Calculated properties

DFT-HSE06 run on magnetoplumbite-type SrGa6Al6O19 finished: calculated electronic band gap = 4.96 eV
r2SCAN+rVV10 run on wurtzite boron nitride finished: magnetic moment per atom = 0.00 μB per atom
DFT-r2SCAN run on FeB-type hafnium monosilicide (Pnma), partner: Al(001) finished: W_adh with Al(001) (DFT, r²SCAN) = 1.86 J m⁻², Wad/W_coh with Al(001) (r2SCAN) = 0.87, interface energy γ_int with the (001) face of aluminum from r²SCAN = 0.79 J m⁻²
r2SCAN+rVV10 with HSE06 band edges run on film of Ti3O(0001) [P-31c] on GaSb(111)B [F-43m], coincidence cell 2 (remark: this method failed a lab check: a barrier's change between two metals on one substrate) finished: electron barrier height = 0.699 eV, hole barrier height = -0.0845 eV